Relaxed structures from a DFT study of a P vacancy near the interface of Al2O3 on In-terminated InP(001)

They can include metastable forms and reference structures, such as a clean host or a free molecule. Learned potentials proposed many of the starting structures, and made any amorphous part.

A periodic cell (Al58H2In56O98P47, charge +3), relaxed in r2SCAN:
261
Lattice="11.8136 0 0 0 11.8136 0 0.3338 0.4991 31.6408" pbc="T T T"
O 7.504 10.619 0.021
In 8.951 2.971 0.138
In 2.68 3.169 0.077
In 11.614 6.142 0.112
In 5.9 0.075 0.298
In 8.814 9.12 0.552
In 2.864 9.139 0.95
P 4.539 4.617 1.398
P 7.357 1.691 1.656
P 10.232 4.625 1.676
P 7.301 7.431 1.723
P 10.512 10.676 1.682
P 1.52 1.658 1.801
P 1.374 7.335 1.852
P 4.488 10.664 2.027
In 3.483 6.355 2.822
In 11.449 2.814 2.874
In 8.89 0.178 3.11
In 5.911 3.237 3.097
In 8.794 6.065 3.233
In 11.787 9.108 3.201
In 5.973 8.999 3.267
In 2.899 0.27 3.407
P 4.507 1.754 4.696
P 7.346 4.607 4.712
P 10.308 7.591 4.658
P 7.455 10.536 4.664
P 10.274 1.668 4.754
P 4.441 7.582 4.781
P 1.458 10.506 4.752
In 5.976 0.187 6.175
In 11.801 0.184 6.193
In 8.805 3.162 6.209
In 5.973 6.113 6.221
In 2.949 9.097 6.23
In 8.874 9.1 6.213
In 11.512 6.431 6.515
In 3.308 2.891 6.564
P 1.455 1.675 7.693
P 7.394 1.671 7.702
P 10.317 4.599 7.704
P 1.523 7.614 7.733
P 7.412 7.617 7.684
P 4.462 10.56 7.66
P 10.352 10.55 7.697
P 4.49 4.71 7.756
In 2.991 0.193 9.205
In 8.887 0.213 9.204
In 5.973 3.166 9.238
In 11.845 3.182 9.235
In 8.864 6.152 9.216
In 5.93 9.094 9.186
In 11.818 9.113 9.231
In 2.964 6.122 9.262
P 4.449 1.706 10.647
P 10.373 1.685 10.659
P 1.476 4.671 10.683
P 7.425 4.671 10.673
P 4.477 7.599 10.655
P 10.373 7.597 10.668
P 1.488 10.577 10.666
P 7.411 10.552 10.652
In 5.971 0.257 12.139
In 2.976 3.193 12.14
In 8.93 3.203 12.146
In 2.957 9.056 12.112
In 11.833 0.226 12.209
In 11.832 6.142 12.216
In 5.962 6.152 12.193
In 8.884 9.077 12.151
P 4.455 10.542 13.489
P 1.482 1.776 13.609
P 7.445 1.761 13.583
P 4.464 4.652 13.598
P 1.5 7.64 13.646
P 10.327 10.546 13.633
P 10.382 4.638 13.666
P 7.48 7.585 13.661
In 3.024 0.246 14.934
In 5.985 9.18 15
In 8.908 0.303 15.104
In 5.933 3.181 15.103
In 2.992 6.122 15.08
In 11.833 3.189 15.223
In 8.934 6.074 15.211
In 11.753 9.036 15.158
P 4.601 7.592 16.448
P 1.404 10.742 16.378
P 4.631 1.468 16.454
P 7.279 10.77 16.488
P 1.556 4.705 16.606
P 10.404 1.64 16.684
P 7.413 4.577 16.658
P 10.476 7.452 16.756
In 2.963 9.122 17.47
In 8.818 9.131 17.584
In 3.04 2.936 17.661
In 6.316 6.452 17.978
In 0.34 0.416 18.217
In 8.842 2.995 18.192
O 1.463 7.965 18.359
In 6.035 0.354 18.483
In 0.455 6.176 18.473
O 7.274 8.132 18.62
O 1.496 2.038 18.78
O 7.777 1.401 19.145
O 4.435 3.324 19.143
H 9.621 4.104 19.266
O 2.626 10.171 19.305
O 8.591 10.255 19.391
O 4.28 0.692 19.74
O 3.374 6.012 19.654
Al 1.264 9.006 19.752
O 5.595 10.261 19.811
O 0.694 4.615 19.909
Al 7.103 9.317 19.944
Al 4.582 4.83 19.986
O 6.063 5.828 19.972
O 11.36 9.343 19.986
O 11.526 11.785 20.133
Al 1.094 2.929 20.236
Al 10.069 10.677 20.349
Al 3.933 10.858 20.317
O 11.708 6.967 20.642
Al 4.345 2.239 20.733
Al 7.94 1.417 20.958
O 11.372 2.482 20.98
O 6.221 2.165 21.113
Al 3.069 6.827 21.128
O 2.239 8.34 21.091
O 2.571 2.949 21.222
O 9.502 0.465 21.352
Al 0.435 5.514 21.396
O 7.129 8.254 21.409
Al 6.179 6.727 21.537
Al 10.922 8.355 21.51
O 4.739 4.022 21.572
O 8.498 3.073 21.675
O 9.536 9.591 21.663
Al 11.331 0.828 21.819
O 3.148 10.66 21.982
Al 10.224 3.276 22.107
Al 6.66 3.681 22.098
O 2.1 5.669 22.13
O 4.519 6.939 22.14
O 7.269 11.944 22.133
O 4.235 1.184 22.326
O 10.907 4.896 22.387
O 1.201 0.916 22.541
O 6.908 5.446 22.54
Al 3.045 4.086 22.584
O 9.816 7.399 22.646
Al 2.129 9.27 22.616
Al 8.426 8.587 22.712
O 0.309 9.084 22.672
Al 5.915 1.084 22.775
Al 8.905 11.508 23.02
Al 2.816 12.149 22.982
O 10.796 11.498 23.266
O 10.929 2.295 23.416
O 6.462 2.692 23.555
Al 10.245 6.025 23.629
O 1.572 3.742 23.758
O 4.125 4.782 23.843
O 2.853 8.123 23.79
Al 0.997 2.055 23.943
Al 3.783 6.587 23.931
O 8.487 9.987 23.912
Al 11.744 10.243 23.98
O 7.552 7.703 24.063
O 8.746 1.116 24.17
Al 7.288 5.984 24.213
O 1.76 10.363 24.233
O 8.94 5.171 24.43
O 6.062 0.455 24.549
O 2.738 1.282 24.514
O 11.712 6.378 24.577
Al 7.244 1.756 24.797
Al 1.158 5.107 24.869
O 5.226 6.804 24.939
Al 10.244 1.61 25.057
Al 2.386 9.013 25.248
Al 8.143 8.948 25.335
O 12.023 1.45 25.409
Al 5.003 4.725 25.382
O 6.771 4.792 25.422
O 2.606 5.934 25.402
O 10.973 9.556 25.408
O 6.324 9.581 25.646
O 9.424 7.573 25.774
O 10.15 3.285 25.946
Al 8.477 4.1 25.874
Al 11.369 7.777 25.86
Al 3.626 1.508 26.016
Al 5.971 11.269 25.99
O 4.528 3.096 26.119
Al 5.387 8.159 26.081
O 7.734 2.486 26.285
O 1.247 8.331 26.382
O 3.725 8.808 26.363
O 9.7 0.439 26.49
O 1.001 4.309 26.471
O 4.485 11.903 26.707
Al 10.27 10.495 26.881
Al 0.701 1.002 26.997
O 8.605 9.68 26.964
Al 2.623 5.121 27.123
O 4.51 5.414 27.085
Al 11.355 3.59 27.21
O 11.136 6.522 27.165
Al 9.381 6.585 27.223
O 12.051 11.186 27.218
O 2.332 1.535 27.278
O 6.593 7.526 27.323
O 8.691 4.991 27.427
O 6.838 12.057 27.36
Al 8.36 1.192 27.549
Al 2.617 8.143 27.749
Al 4.805 3.726 27.871
O 11.495 2.014 28.071
O 2 6.462 28.114
Al 5.585 6.359 28.308
Al 7.826 8.735 28.318
Al 5.299 0.488 28.443
O 3.055 3.864 28.409
O 10.879 9.359 28.392
Al 0.342 6.119 28.495
O 4.234 7.703 28.546
O 4.836 2.166 28.598
O 6.223 4.622 28.627
O 8.953 7.367 28.703
O 8.751 2.596 28.762
O 11.617 4.451 28.8
O 2.004 9.572 28.842
Al 0.397 10.398 28.755
Al 3.021 1.992 28.886
Al 7.949 4.175 28.864
O 6.467 9.707 29.016
O 9.021 11.991 29.014
Al 10.401 1.263 29.337
O 3.626 12.017 29.284
Al 10.188 8.292 29.688
Al 5.263 8.599 29.663
O 11.655 7.117 29.775
O 11.656 11.752 29.835
O 8.74 9.445 29.919
Al 3.016 10.559 29.928
Al 7.748 10.983 29.854
O 6.328 12.156 29.916
O 6.1 7.059 29.988
Al 0.473 3.457 30.105
O 1.742 2.203 30.165
O 8.161 4.758 30.581
O 10.86 2.441 30.734
O 4.195 9.475 30.713
H 4.358 2.769 31.022
O 1.21 4.684 31.181
O 2.052 10.865 31.377
O 10.448 8.197 31.5
In 0.713 0.629 31.617
In 6.876 6.132 31.616

A periodic cell (Al58H2In56O98P47, charge +3), relaxed in r2SCAN:
261
Lattice="11.8136 0 0 0 11.8136 0 0.3338 0.4991 31.6408" pbc="T T T"
O 7.506 10.63 0.019
In 8.943 2.98 0.136
In 2.67 3.181 0.079
In 11.609 6.151 0.109
In 5.898 0.081 0.302
In 8.81 9.128 0.554
In 2.856 9.145 0.951
P 4.533 4.623 1.396
P 7.354 1.698 1.655
P 10.227 4.631 1.671
P 7.296 7.438 1.718
P 10.508 10.684 1.679
P 1.514 1.666 1.799
P 1.369 7.338 1.849
P 4.484 10.667 2.025
In 3.479 6.361 2.822
In 11.442 2.821 2.874
In 8.887 0.185 3.108
In 5.905 3.243 3.095
In 8.789 6.071 3.227
In 11.783 9.114 3.195
In 5.968 9.002 3.266
In 2.895 0.276 3.403
P 10.303 7.598 4.647
P 4.505 1.756 4.688
P 7.345 4.61 4.706
P 1.455 10.508 4.745
P 7.454 10.538 4.657
P 10.272 1.669 4.752
P 4.439 7.583 4.78
In 5.977 0.189 6.166
In 11.801 0.183 6.191
In 8.804 3.165 6.204
In 5.975 6.113 6.219
In 2.945 9.1 6.225
In 8.873 9.103 6.207
In 11.517 6.433 6.493
In 3.309 2.889 6.557
P 4.464 10.562 7.646
P 1.46 1.671 7.686
P 7.395 1.67 7.692
P 10.33 4.601 7.683
P 1.519 7.612 7.722
P 7.418 7.615 7.678
P 10.353 10.547 7.693
P 4.495 4.705 7.75
In 2.998 0.19 9.198
In 8.889 0.216 9.196
In 5.977 3.16 9.235
In 11.848 3.183 9.22
In 2.962 6.117 9.245
In 8.885 6.153 9.201
In 5.931 9.095 9.171
In 11.813 9.103 9.23
P 4.455 1.698 10.645
P 10.377 1.692 10.643
P 7.455 4.66 10.648
P 4.478 7.593 10.627
P 7.409 10.554 10.634
P 1.482 4.665 10.671
P 10.374 7.59 10.679
P 1.495 10.568 10.65
In 5.982 0.251 12.139
In 2.978 3.188 12.131
In 5.993 6.154 12.138
In 2.958 9.038 12.094
In 8.869 9.082 12.148
In 11.839 0.225 12.179
In 8.945 3.202 12.151
In 11.844 6.123 12.218
P 4.523 4.637 13.541
P 4.463 10.518 13.469
P 7.465 1.749 13.584
P 1.482 1.764 13.599
P 1.498 7.64 13.641
P 7.449 7.593 13.644
P 10.321 10.569 13.598
P 10.383 4.641 13.684
In 3.018 12.021 14.901
In 3.093 6.154 14.985
In 5.977 9.181 15.025
In 8.92 0.292 15.125
In 5.959 3.179 15.095
In 11.673 9.014 15.131
In 11.768 3.111 15.222
In 8.96 6.157 15.207
P 1.373 10.726 16.335
P 4.726 1.349 16.396
P 1.792 4.498 16.412
P 4.557 7.623 16.502
P 7.31 10.736 16.51
P 7.449 4.579 16.631
P 10.435 1.568 16.751
P 10.521 7.444 16.756
In 2.881 9.157 17.535
In 3.123 2.7 17.649
In 8.865 9.097 17.608
In 6.347 6.446 17.933
In 8.852 2.971 18.185
In 0.452 0.29 18.308
In 1.429 5.84 18.432
O 1.443 7.862 18.378
In 6.051 12.102 18.493
O 7.276 8.119 18.619
O 1.492 2.034 18.803
O 4.407 3.326 19.146
O 7.756 1.39 19.153
H 9.549 4.063 19.321
O 2.456 10.182 19.328
O 8.529 10.262 19.419
O 4.244 0.688 19.729
O 3.273 5.981 19.68
O 5.511 10.225 19.779
O 5.977 5.889 19.947
Al 1.062 8.718 19.863
Al 7.049 9.312 19.922
O 0.701 4.641 19.96
Al 4.565 4.821 19.987
O 11.206 9.331 19.964
O 11.508 11.775 20.189
Al 1.089 2.931 20.265
Al 3.832 10.844 20.285
Al 10.007 10.715 20.357
Al 4.338 2.233 20.74
O 11.928 7.185 20.822
Al 7.923 1.434 20.962
O 11.359 2.505 20.985
O 6.206 2.184 21.115
O 2.348 8.392 21.096
O 2.57 2.959 21.236
Al 3.078 6.848 21.201
O 9.485 0.508 21.364
Al 0.435 5.604 21.409
O 7.11 8.277 21.41
Al 6.179 6.739 21.53
O 4.728 4.049 21.573
Al 10.875 8.454 21.587
O 8.478 3.097 21.686
Al 11.307 0.853 21.837
O 9.495 9.706 21.751
O 3.139 10.71 21.991
Al 10.21 3.318 22.098
Al 6.661 3.689 22.106
O 7.247 11.951 22.127
O 2.113 5.68 22.161
O 4.533 6.931 22.159
O 4.225 1.221 22.337
O 10.876 4.964 22.339
O 6.913 5.46 22.526
O 1.183 0.945 22.554
Al 3.041 4.09 22.605
O 9.781 7.457 22.648
Al 2.144 9.32 22.615
Al 8.372 8.638 22.737
O 0.32 9.21 22.653
Al 5.903 1.092 22.782
Al 2.806 0.376 22.988
Al 8.891 11.504 23.018
O 10.776 11.562 23.322
O 10.914 2.349 23.419
O 6.444 2.706 23.561
Al 10.224 6.067 23.617
O 1.554 3.769 23.763
O 2.841 8.143 23.79
O 4.118 4.786 23.863
Al 0.978 2.087 23.951
Al 3.759 6.593 23.969
O 8.437 10.017 23.955
Al 11.762 10.318 24.009
O 7.527 7.719 24.072
O 8.722 1.135 24.16
Al 7.278 5.997 24.208
O 1.776 10.402 24.261
O 8.936 5.194 24.42
O 2.727 1.321 24.517
O 6.044 0.467 24.553
O 11.697 6.409 24.561
Al 7.228 1.769 24.802
Al 1.135 5.132 24.872
Al 10.229 1.611 25.038
O 5.212 6.816 24.954
Al 2.379 9.032 25.254
O 12.008 1.461 25.406
Al 5.008 4.722 25.391
O 6.771 4.804 25.415
O 2.585 5.957 25.404
Al 8.116 8.961 25.359
O 10.968 9.579 25.402
O 6.303 9.59 25.668
O 9.412 7.592 25.773
O 10.139 3.293 25.941
Al 8.476 4.111 25.869
Al 11.357 7.803 25.86
Al 3.617 1.52 26.022
Al 5.958 11.281 25.995
O 4.532 3.099 26.127
Al 5.372 8.167 26.099
O 7.722 2.502 26.287
O 1.236 8.347 26.381
O 3.712 8.819 26.371
O 9.685 0.449 26.482
O 0.987 4.326 26.47
O 4.472 11.913 26.711
Al 10.255 10.51 26.882
Al 0.689 1.015 26.996
O 8.593 9.69 26.979
Al 2.612 5.131 27.125
O 4.5 5.418 27.084
Al 11.34 3.599 27.207
O 11.128 6.536 27.156
Al 9.372 6.598 27.22
O 12.038 11.199 27.216
O 2.319 1.546 27.28
O 6.59 7.53 27.328
O 8.684 5.003 27.422
O 6.826 12.071 27.361
Al 8.351 1.205 27.547
Al 2.606 8.153 27.752
Al 4.794 3.733 27.879
O 11.482 2.024 28.069
O 1.99 6.472 28.113
Al 5.579 6.365 28.311
Al 7.82 8.742 28.332
Al 5.29 0.498 28.448
O 3.042 3.872 28.407
O 10.872 9.367 28.388
Al 0.33 6.128 28.489
O 4.229 7.709 28.541
O 4.823 2.175 28.607
O 6.216 4.629 28.625
O 8.949 7.373 28.706
O 8.743 2.607 28.76
O 11.604 4.46 28.797
O 1.993 9.581 28.842
Al 0.387 10.408 28.752
Al 3.008 1.998 28.89
Al 7.943 4.185 28.861
O 6.458 9.714 29.022
O 9.014 12 29.009
Al 10.392 1.271 29.337
O 3.615 12.024 29.286
Al 10.185 8.301 29.688
Al 5.253 8.605 29.664
O 11.645 7.124 29.771
O 11.648 11.761 29.834
O 8.734 9.453 29.919
Al 3.005 10.567 29.93
Al 7.743 10.992 29.854
O 6.32 12.163 29.919
O 6.09 7.064 29.989
Al 0.462 3.468 30.103
O 1.728 2.211 30.164
O 8.153 4.767 30.578
O 10.851 2.45 30.732
O 4.182 9.478 30.711
H 4.343 2.789 31.009
O 1.202 4.695 31.176
O 2.043 10.873 31.378
O 10.45 8.212 31.498
In 0.704 0.638 31.617
In 6.869 6.137 31.618

A periodic cell (Al58H2In56O98P47, charge -3), relaxed in r2SCAN:
261
Lattice="11.8136 0 0 0 11.8136 0 0.3338 0.4991 31.6408" pbc="T T T"
In 0.575 0.027 0.125
In 8.963 3.034 0.137
O 7.93 10.836 0.132
In 2.841 3.378 0.328
In 11.435 6.373 0.266
In 6.068 11.779 0.48
In 8.919 9.227 1.033
In 2.924 8.842 1.093
P 4.487 4.963 1.556
P 7.39 1.775 1.689
P 10.175 4.664 1.653
P 7.231 7.513 1.734
P 1.521 1.706 1.789
P 10.656 10.795 1.907
P 4.492 10.552 2.022
P 1.326 7.206 2.072
In 5.836 3.375 3.03
In 0.141 3.449 3.143
In 8.981 0.379 3.228
In 8.77 6.145 3.234
In 2.954 0.326 3.341
In 5.867 8.905 3.439
In 11.846 9.087 3.352
In 1.996 5.426 4.1
P 4.573 1.792 4.646
P 7.433 10.618 4.638
P 10.425 1.921 4.67
P 7.314 4.69 4.729
P 4.195 7.449 4.702
P 10.225 7.679 4.732
P 1.541 10.59 4.811
In 3.155 3.526 5.887
In 0.132 6.248 6.022
In 6 0.302 6.121
In 11.871 0.393 6.131
In 8.905 3.302 6.16
In 5.874 6.253 6.17
In 3.045 9.101 6.237
In 8.873 9.226 6.182
P 1.612 1.958 7.488
P 10.411 4.812 7.604
P 10.4 10.699 7.648
P 7.442 1.796 7.664
P 4.503 4.752 7.73
P 1.472 7.736 7.737
P 7.403 7.726 7.662
P 4.496 10.686 7.66
In 2.99 0.421 9.016
In 11.884 3.298 9.025
In 8.925 0.333 9.12
In 5.985 3.285 9.139
In 2.978 6.236 9.109
In 8.933 6.258 9.076
In 5.944 9.199 9.132
In 11.86 9.239 9.148
P 4.478 1.81 10.611
P 10.429 1.817 10.594
P 1.499 4.762 10.612
P 7.473 4.785 10.618
P 4.484 7.685 10.625
P 10.392 7.717 10.631
P 7.448 10.657 10.627
P 1.529 10.753 10.596
In 2.984 3.293 12.044
In 8.958 3.304 12.047
In 2.957 9.176 11.994
In 5.976 0.345 12.058
In 11.858 0.34 12.114
In 5.987 6.233 12.098
In 11.854 6.225 12.101
In 8.903 9.161 12.088
P 7.473 1.845 13.538
P 4.465 10.616 13.458
P 1.507 1.867 13.589
P 4.484 4.731 13.563
P 10.408 4.724 13.63
P 1.52 7.728 13.593
P 7.496 7.66 13.639
P 10.352 10.638 13.6
In 3.028 0.312 14.881
In 5.978 9.232 14.941
In 8.907 0.368 15.041
In 5.942 3.24 15.033
In 2.993 6.191 15.01
In 11.76 9.095 15.084
In 11.842 3.264 15.162
In 8.948 6.141 15.154
P 4.642 1.528 16.433
P 4.609 7.638 16.432
P 1.413 10.791 16.363
P 7.28 10.817 16.462
P 7.425 4.618 16.633
P 1.574 4.759 16.591
P 10.399 1.708 16.657
P 10.498 7.504 16.734
In 2.958 9.159 17.433
In 8.806 9.156 17.525
In 3.036 2.973 17.64
In 6.302 6.462 17.956
In 0.303 0.458 18.168
In 8.824 3.026 18.17
In 6.035 0.38 18.433
O 1.499 7.969 18.365
In 0.467 6.184 18.465
O 7.3 8.124 18.601
O 1.503 2.041 18.773
O 7.774 1.415 19.146
O 4.424 3.304 19.159
H 9.564 4.088 19.321
O 2.668 10.158 19.319
O 8.611 10.248 19.367
O 3.34 5.964 19.677
O 4.308 0.667 19.756
Al 1.313 9.011 19.751
O 5.616 10.227 19.831
O 0.668 4.584 19.911
Al 7.128 9.295 19.929
Al 4.574 4.809 20.003
O 6.043 5.821 19.964
O 11.417 9.338 20.011
O 11.523 11.787 20.101
Al 1.092 2.908 20.237
Al 10.089 10.649 20.332
Al 3.972 10.831 20.332
O 11.69 6.923 20.626
Al 4.351 2.215 20.744
Al 7.935 1.399 20.957
O 11.381 2.455 21.011
O 6.221 2.156 21.125
O 2.238 8.305 21.101
O 2.564 2.905 21.229
Al 3.043 6.776 21.155
O 9.501 0.432 21.341
Al 0.392 5.472 21.402
O 7.13 8.213 21.387
Al 6.162 6.696 21.544
Al 10.941 8.319 21.503
O 4.716 3.991 21.59
O 9.538 9.522 21.603
O 8.5 3.035 21.712
Al 11.346 0.787 21.818
O 3.165 10.613 21.999
Al 6.659 3.646 22.138
O 2.061 5.614 22.137
O 4.498 6.871 22.141
O 7.267 11.92 22.124
Al 10.226 3.232 22.152
O 4.239 1.14 22.34
O 10.876 4.865 22.415
O 1.218 0.872 22.554
Al 3.018 4.042 22.599
O 6.869 5.412 22.556
O 9.838 7.362 22.636
Al 2.133 9.221 22.637
Al 8.442 8.538 22.683
O 0.314 9.021 22.686
Al 5.914 1.026 22.811
Al 8.919 11.481 23.01
Al 2.828 12.094 23.009
O 10.817 11.42 23.204
O 10.941 2.248 23.446
O 6.448 2.631 23.576
Al 10.184 6 23.675
O 1.567 3.68 23.769
O 2.85 8.063 23.792
O 4.105 4.694 23.887
O 8.508 9.947 23.86
Al 1.005 1.989 23.98
Al 3.772 6.514 24.013
O 7.59 7.665 24.018
Al 11.735 10.182 23.995
O 8.776 1.078 24.144
O 1.755 10.295 24.243
Al 7.136 5.993 24.269
O 8.863 5.15 24.439
O 2.755 1.179 24.557
O 11.668 6.311 24.614
O 6.101 12.191 24.572
Al 7.271 1.687 24.803
O 5.294 6.832 24.837
Al 1.129 5.054 24.891
Al 10.236 1.595 25.121
Al 2.364 8.932 25.265
Al 8.142 8.911 25.297
O 12.026 1.354 25.417
Al 4.989 4.432 25.395
O 6.717 4.705 25.412
O 2.558 5.922 25.383
O 10.956 9.515 25.418
O 6.33 9.523 25.563
O 9.422 7.532 25.761
Al 8.467 4.089 25.898
Al 11.331 7.715 25.909
O 10.177 3.286 25.976
Al 3.652 1.305 26.097
O 4.592 2.855 26.127
Al 5.378 8.133 26.063
Al 6.047 11.19 26.057
O 7.789 2.453 26.23
O 1.209 8.269 26.389
O 3.697 8.698 26.364
O 1.011 4.212 26.456
O 9.685 12.221 26.477
O 4.52 11.707 26.733
O 8.551 9.679 26.891
Al 10.234 10.472 26.908
Al 0.72 0.914 27.017
O 4.458 5.24 26.978
Al 2.583 5.02 27.176
O 11.076 6.488 27.239
O 6.55 7.395 27.209
O 12.044 11.107 27.244
O 2.362 1.357 27.332
Al 11.38 3.541 27.275
Al 9.308 6.605 27.265
O 8.614 5.012 27.427
O 6.903 12.032 27.395
Al 8.395 1.229 27.605
Al 2.57 8.02 27.765
Al 4.783 3.545 27.904
O 11.483 1.926 28.028
O 1.883 6.366 28.121
Al 5.548 6.258 28.245
Al 7.613 8.826 28.261
O 3.054 3.717 28.363
O 10.782 9.381 28.414
O 4.137 7.456 28.512
O 4.849 1.954 28.601
O 6.127 4.548 28.605
Al 12.051 6.086 28.639
O 6.001 9.626 28.573
Al 5.361 12.037 28.572
O 8.502 2.625 28.723
O 8.815 7.455 28.662
O 11.668 4.37 28.844
Al 0.4 10.297 28.788
Al 7.858 4.203 28.895
O 1.988 9.441 28.865
Al 3.042 1.836 28.994
O 9.231 12.091 29.041
O 3.662 11.829 29.386
Al 10.698 1.161 29.462
Al 5.149 8.468 29.567
Al 9.967 8.393 29.704
O 8.421 9.531 29.732
O 6.147 7.035 29.863
O 11.423 7.09 29.858
O 11.81 11.63 29.914
Al 3.005 10.381 30.049
Al 8.07 11.198 30.038
O 6.447 11.951 30.031
O 1.664 2.046 30.097
Al 0.576 3.44 30.241
O 8.134 4.806 30.544
O 10.885 2.452 30.722
O 4.149 9.224 30.747
H 4.132 2.92 30.825
O 1.314 4.697 31.199
O 10.36 8.533 31.433
O 2.069 10.625 31.499
In 6.734 6.087 31.627
